DFT results

Q: What does transition-state theory on rev-vdW-DF2//r2SCAN+rVV10 give for HfI4 adsorbed on a full inhibitor layer of bis(dimethylamino)dimethylsilane (bound by SiMe2(NMe2)2 + H* → SiC4H12N* + C2H7N; 1.7 per nm²), less one molecule per cell, on non-crystalline HfO2 with 6.7 surface OH groups per square nanometer (1.19 nm² supercell, gas pressure 10 Pa) (remark: not checked against measurements; one patch of a glass that a learned potential made; with estimated vibrations)?
A: The log10 of the equilibrium fractional coverage of the molecular (non-dissociated) precursor state at 250 °C, ignoring its reactions is -4.6.

Task: estimate the transition-state theory on r2SCAN+rVV10 result for H2 adsorbed on a full inhibitor layer of benzenethiol (bound by PhSH → C6H5S* + ½ H2; 2.0 per nm²) on bare W(110) slab (1.48 nm² supercell, gas pressure 10 Pa) (remark: this method missed its lab check on layers' densities and losses).
Answer: log10 of the equilibrium fractional coverage of the molecular (non-dissociated) precursor state at 250 °C, ignoring its reactions -7.4

Task: estimate the transition-state theory on rev-vdW-DF2//r2SCAN+rVV10 result for Mo(CO)6 adsorbed on a full inhibitor layer of hexanethiol (bound by HexSH → C6H13S* + ½ H2; 5.6 per nm²) on pristine (100) surface of TiN (1.78 nm² supercell, gas pressure 10 Pa) (remark: not checked against measurements; its electronic state is in doubt; with estimated vibrations).
Answer: log10 of the equilibrium fractional coverage of the molecular (non-dissociated) precursor state at 250 °C, ignoring its reactions -11.0

Task: estimate the transition-state theory on optB88-vdW//r2SCAN+rVV10 result for MoCl5 adsorbed on a full inhibitor layer of butyltrihydroxysilane (bound by Si(nBu)(OH)3 + NH2* → SiC4H11O3* + NH3; 3.4 per nm²) on amorphous Si3N4 with 4.3 NH2 and 4.3 NH per nm² (1.16 nm² cell, gas at 10 Pa) (remark: not checked against measurements; its electronic state is in doubt; one patch of a glass that a learned potential made; the slab has a lower form; with estimated vibrations).
Answer: log10 of the equilibrium fractional coverage of the molecular (non-dissociated) precursor state at 400 °C, ignoring its reactions -7.4

Q: What does transition-state theory on rev-vdW-DF2//r2SCAN+rVV10 give for the reaction Cu(hfac)2 → C10HCuF12O4* + H* (by C-H scission; Cu(hfac)2 = bis(hexafluoroacetylacetonato)copper) at a full inhibitor layer of (dimethylamino)trimethylsilane (bound by SiMe3(NMe2) → SiC5H14N* + ½ H2; 1.9 per nm²) on bare Ru(0001) slab (1.57 nm² supercell, gas pressure 10 Pa) (remark: not checked against measurements; an unconfirmed saddle; the adsorbed precursor is ionized, so this holds only at about one per cell; the inhibitors move aside, over an unknown barrier; with estimated vibrations)?
A: The E_a(from adsorbed state, 250 °C) in the Arrhenius rate law is 0.74 eV and the log10(k/s⁻¹) from the adsorbed state at 250 °C is 3.4.

Q: What does optB88-vdW//r2SCAN+rVV10 give for the reaction O-[C4H11Si]* + MoO2Cl2 → O-MoOCl2(O[C4H11Si])* at a full inhibitor layer of butylsilane (bound by SiH3(nBu) + H* → SiC4H11* + H2; 2.7 per nm²) on non-crystalline Al2O3 with 7.2 surface OH groups per square nanometer (supercell area of 1.11 nm²) (remark: not checked against measurements; from a constrained structure, not a true saddle; one patch of a glass that a learned potential made; the slab has a lower form)?
A: The TS energy relative to separated reactants is 0.03 eV and the reaction barrier from the adsorbed state is 0.86 eV.

Q: What does transition-state theory on rev-vdW-DF2//r2SCAN+rVV10 give for the reaction MoCl4* + H2 → MoHCl3* + HCl on disordered RuO2 layer on Ru(0001), with 3.8 OH per nm² (a model of ruthenium's native oxide), carrying the product of MoCl5 → MoCl4* + Cl* (1.57 nm² supercell, gas pressure 10 Pa) (remark: not checked against measurements; a lower path may exist; a structure isn't fully relaxed; its electronic state is in doubt; one patch of a glass that a learned potential made; the precursor's own reaction is doubtful)?
A: The log10 of the net turnover frequency in s⁻¹ at 150 °C, neglecting competing reactions is -12.2, the log10 of the net turnover frequency in s⁻¹ at 250 °C, neglecting competing reactions is -8.8, the log10 of the net turnover frequency in s⁻¹ at 350 °C, neglecting competing reactions is -6.6 and the log10 of the net turnover frequency in s⁻¹ at 450 °C, neglecting competing reactions is -5.0.

Task: estimate the transition-state theory on ωB97M-V//r2SCAN+rVV10 result for the reaction Ru(tmm)(CO)3 → Ru(tmm)(CO)2* + CO (Ru(tmm)(CO)3 = tricarbonyl(trimethylenemethane)ruthenium) at a full inhibitor layer of (dimethylamino)trimethylsilane (bound by SiMe3(NMe2) → SiC3H9* + C2H6N*; 0.7 per nm²) on dried non-crystalline SiO2 featuring exposed, strained Si sites and free OH groups at an areal density of 1.4 nm⁻² (1.45 nm² supercell, gas pressure 10 Pa) (remark: not checked against measurements; one patch of a glass that a learned potential made; the slab has a lower form; with estimated vibrations).
Answer: log10(k/s⁻¹) from the adsorbed state at 250 °C -1.3

Task: estimate the optB88-vdW//r2SCAN+rVV10 result for bis(ethylcyclopentadienyl)ruthenium adsorbed on a full inhibitor layer of thiophene (bound by thiophene → C4H3S* + ½ H2; 4.7 per nm²), less one molecule per cell, on bare Cu(111) slab (supercell area of 1.48 nm²) (remark: not checked against measurements).
Answer: adsorption energy for molecular (undissociated) adsorption, negative if favourable -1.11 eV

Q: What does r2SCAN+rVV10 give for the reaction Hf(NEtMe)4 → C12H31HfN4* + H* (by C-H scission, on the surface's metal atoms; Hf(NEtMe)4 = tetrakis(ethylmethylamido)hafnium) on Mo(110) + (2×1)-O(3-fold hollow) at θ = 1/2 (supercell area of 1.12 nm²) (remark: this method missed its lab check on barriers; crowded by its periodic images; other bonds change too)?
A: The reaction barrier from the adsorbed state is 0.47 eV and the TS energy relative to separated reactants is -2.46 eV.